Simulation summary

crystal & functional & remark & ΔE_ads from the free atom (negative = exothermic) [eV] \\
\hline
a single Ga adatom on TiN(111), with a full layer of O in the places of the next N & rev-vdW-DF2 & the same calculation in r2SCAN+rVV10 missed its lab check on metal adatoms; an idealized termination & -2.786 \\
adsorbed Pd monomer on fully F-capped Si(111) (one F per topmost Si) & r²SCAN+rVV10 & this method missed its lab check on metal adatoms; the adatom is metastable, as it's lower once it enters or rearranges the surface; it lies within the top layers, so is no ordinary adatom; an idealized termination & -3.637 \\
isolated W adatom on Cu(110) under 1.5% biaxial compressive strain & r²SCAN+rVV10 & this method missed its lab check on metal adatoms; the adatom is metastable, as it's lower once it enters or rearranges the surface; the adatom is partly embedded, or the surface buckles under it & -4.214 \\
adsorbed V monomer on Ru(0001) with a complete H adlayer occupying the threefold fcc sites & rev-vdW-DF2 & the same calculation in r2SCAN+rVV10 missed its lab check on metal adatoms & -4.491 \\